{"formula": "monoclinic AgPbBr₃", "sg": "Pm, No. 6", "case": "biaxial ε_∥ = -1.2%, (001) plane", "xc": "DFT-PBEsol", "remark": "without LO-TO splitting", "highest phonon wavenumber at q = 0 (without LO–TO splitting) [cm^-1]": 159}